With r2SCAN meta-GGA, we obtain for N interstitial at the 90° Shockley partial dislocation in Si (space group Fd-3m, no. 227) (Burgers vector 1/6⟨112⟩, line along ⟨110⟩, glide plane (111), core structure: glide set, with the double-period reconstruction, one defect per 15.4 Å of line) (remark: this method missed its lab check) a binding energy to the dislocation (positive if they attract, charge 0) of 1.72 eV, a binding energy to the dislocation (positive if they attract, charge +1) of 1.71 eV and a binding energy to the dislocation (positive if they attract, charge -1) of 1.53 eV.

With HSE06 on r2SCAN geometries, we obtain for interstitial Na at the core of the basal 30° Shockley partial dislocation with Si core atoms in SiC (space group P6₃mc, no. 186) (4H polytype, Burgers vector 1/3⟨1-100⟩, line along ⟨11-20⟩, glide plane (0001), core structure: glide set, with its core atoms paired along the line, one defect per 12.3 Å of line) (remark: the same calculation in r2SCAN missed its lab check in Si) a binding energy to the dislocation (positive if they attract, charge +1) of 2.61 eV.